First-principles data

r²SCAN+rVV10 with HSE06 band edges predicts that the CuGaS₂(110) [I-42d]/ZnS(110) [F-43m] interface has a valence offset (film less substrate) of 0.921 eV and a conduction offset (film less substrate) of -0.300 eV. r²SCAN+rVV10 gives Fm-3m Ag(111) on P-421m BaS3(001), fit 3 a shortest distance across of 2.53 Å and an interface dipole of -0.203 eV. r²SCAN+rVV10 predicts that Im-3m Nb(100) on I4/mcm BaTe2(112) has a shortest distance across of 2.83 Å and an interface dipole of -0.447 eV. r²SCAN+rVV10 gives Zn₂SiO₄(11-20) [R-3]/Cs₂O(0001) [R-3m] a work of separation of 0.517 J/m², a shortest distance across of 2.90 Å and an interface dipole of 2.82 eV.